Simulation summary

Within r2SCAN, delafossite CuRhO2 in R-3m (at 300 K) is found to have a phonon frequency below which 50% of the heat is carried of 101 cm-1 and a phonon frequency below which 90% of the heat is carried of 224 cm-1.
VNaSi$_2$O$_6$ in C2/c (for T = 300 K) was studied in r2SCAN+U, where its phonon frequency below which 50% of the heat is carried equals 83 cm-1 and its phonon frequency below which 90% of the heat is carried equals 280 cm-1.